MgMn2O8 in P-3m1, sheet, 3 layers
functional: mTASK
VBM depth below vacuum: 8.9 eV

monoclinic CuNaRbAs in No. 11, neutral V_{As} center, 32-atom supercell
functional: DFT (PBEsol)
calculated maximum gap around the Fermi energy: 0.816 eV
calculated gap between the highest occupied and lowest unoccupied levels: 0.000 eV

trigonal PtSnS4 in No. 164, neutral Sn_{i} center, supercell size: 36 atoms, reference: pure elements
functional: rev-vdW-DF2
remark: doubtful
energy of formation: 0.8 eV

MgScNi in Cmcm
functional: DFT (PBEsol)
θD from the mean sound velocity: 337.1 K

orthorhombic Ti4Zr3As4 in No. 71, Ge_{As} center (8-fold site), dopant: Ge, 8.33%
functional: hybrid DFT (HSE06)
D(E) averaged from about 0.4 eV below to about 0.4 eV above EF: 0.452 states/eV per atom

orthorhombic HgCd3Se2S2 in No. 38
functional: Stillinger-Weber (force field)
transverse sound velocity vt of the polycrystalline aggregate: 2.307 km s⁻¹
θD from the mean sound velocity: 256.8 K

NbRhAu in I4mm, (110) surface, 9.5 Å film
functional: MGGAC
D(E) averaged from about 0.2 eV below to about 0.2 eV above EF: 0.560 states/eV per atom

tetragonal Fe4TaHf3 in No. 123, (110) surface, 6.5 Å slab
functional: DFT (PBEsol)
remark: doubtful
spin polarization near EF: -37.41 %